Q: What does PET-OMat-S (machine-learned potential) give for tetragonal Cd₂TeSe (space group P4̄m2)?
A: The directionally averaged lattice thermal conductivity κL at 300 K is 4.614 W/m·K, the in-plane (⊥ c) lattice thermal conductivity at 300 K is 4.706 W/m·K, the lattice thermal conductivity in the c direction at 300 K is 4.431 W/m·K and the average lattice thermal conductivity of the isotopically pure crystal at 300 K is 4.676 W/m·K.

Q: What does GGA-PBEsol give for Sr4SbBiO (space group I4mm) (remark: doubtful)?
A: The directionally averaged lattice thermal conductivity κL at 300 K is 2.075 W/m·K, the in-plane (⊥ c) lattice thermal conductivity at 300 K is 2.490 W/m·K, the lattice thermal conductivity in the c direction at 300 K is 1.247 W/m·K and the average lattice thermal conductivity of the isotopically pure crystal at 300 K is 2.080 W/m·K.

When AlN (phase not stated) is measured, the thermal conductivity is 180 W/(m K) (ceramic, sintered with 8% Y2O3, yttrium aluminate second phase).
Q: What does GGA-PBEsol give for AlN (space group F-43m)?
A: The directionally averaged lattice thermal conductivity κL at 300 K is 278.6 W/m·K and the average lattice thermal conductivity of the isotopically pure crystal at 300 K is 279.1 W/m·K.

Q: What does PET-OMat-S (machine-learned potential) give for MgZn5O6 (space group P3m1)?
A: The directionally averaged lattice thermal conductivity κL at 300 K is 28.00 W/m·K, the in-plane (⊥ c) lattice thermal conductivity at 300 K is 29.80 W/m·K, the lattice thermal conductivity in the c direction at 300 K is 24.39 W/m·K and the average lattice thermal conductivity of the isotopically pure crystal at 300 K is 30.26 W/m·K.

Task: estimate the PET-MAD-S 1.6 (machine-learned potential) result for rhombohedral Si₂Ge₃ (space group R3̄m).
Answer: directionally averaged lattice thermal conductivity κL at 300 K 36.27 W/m·K, in-plane (⊥ c) lattice thermal conductivity at 300 K 43.53 W/m·K, lattice thermal conductivity in the c direction at 300 K 21.76 W/m·K and average lattice thermal conductivity of the isotopically pure crystal at 300 K 40.29 W/m·K

Q: What does r²SCAN give for tetragonal magnesium zinc oxide (Mg₄ZnO₅) (space group I4/m) (+0.5% isotropic strain within the (100) plane)?
A: The directionally averaged lattice thermal conductivity κL at 300 K is 18.79 W/m·K, the in-plane (⊥ c) lattice thermal conductivity at 300 K is 18.75 W/m·K, the lattice thermal conductivity in the c direction at 300 K is 18.88 W/m·K and the average lattice thermal conductivity of the isotopically pure crystal at 300 K is 19.37 W/m·K.

Q: What does PET-OMat-S (machine-learned potential) give for monoclinic calcium dioxide (space group C2/c) (-3% isotropic strain within the (001) plane)?
A: The directionally averaged lattice thermal conductivity κL at 300 K is 11.47 W/m·K and the average lattice thermal conductivity of the isotopically pure crystal at 300 K is 11.62 W/m·K.